When gaseous Hf(OiPr)2 (name: diisopropoxohafnium) is calculated with G0W0@ωB97X-D3(BJ)//ωB97X-D3(BJ) (remark: not checked against measurements), the binding energy of occupied level 13, counted from the highest, with levels of like energy grouped is 16.6 eV, the binding energy of occupied level 14, counted from the highest, with levels of like energy grouped is 19.2 eV, the binding energy of occupied level 15, counted from the highest, with levels of like energy grouped is 19.5 eV, the binding energy of occupied level 16, counted from the highest, with levels of like energy grouped is 22.6 eV, the binding energy of occupied level 17, counted from the highest, with levels of like energy grouped is 24.4 eV and the binding energy of occupied level 18, counted from the highest, with levels of like energy grouped is 30.0 eV.